Within a mean-field microkinetic model on r2SCAN+rVV10//rev-vdW-DF2 (worse than guessing on published processes), Ir(C<sub>2</sub>H<sub>4</sub>)<sub>2</sub>(acac)/O<sub>3</sub> thermal ALD of Ir on Ir(100) with an additional H<sub>2</sub> pulse at the end of each cycle (doses: 10 Pa for 2 s then 100 Pa for 10 s then 100 Pa for 10 s, with 5 s purges, acac: acetylacetonate) (remark: this model missed its lab check; the precursor already loosens a ligand as it lands; the model has no sink for the precursor's carbon, so any that stays limits growth; self-limited growth) is found to have a net GPC (Ir, 200 °C) of 1.6 atoms/nm², a net GPC (Ir, 300 °C) of 1.5 atoms/nm² and a net GPC (Ir, 400 °C) of 1.4 atoms/nm².